Calculated properties

According to r2SCAN, V_Si in zircon-type ZrSiO4 (remark: v_Si can rearrange into a lower defect) has a metastable trap level E_t − E_v (-2/-3) of 1.81 eV and a metastable trap level E_t − E_v (-3/-4) of 1.98 eV.
According to r2SCAN, neutral V_Si in orthorhombic barium monosilicide (space group Cmcm, No. 63) (silicon-rich environment) has an unrelaxed defect formation energy of 1.89 eV.